Compound, Symmetry, System, Method, Remark, Result
CuAgB2S4, "I-4, tetragonal", -, DD-RSH-CAM, -, theoretical band gap 3.26 eV
strontium magnesium indium germanide SrMg2InGe, "I4mm, tetragonal", "(100) face, 4.5 Å film", MVS, -, density of states within about 0.2 eV of the Fermi level 0.411 states/eV per atom
Sc6Sb5Se, "C2/m, monoclinic", -, SOGGA, doubtful: it includes the strain energy of another functional's geometry, formation energy -1.07 eV/atom
Y-Rh-Pd compound Y5RhPd4, "P4/mmm, tetragonal", "(101) face, 13.5 Å film", HSE06 hybrid DFT, -, theoretical band gap 0.00 eV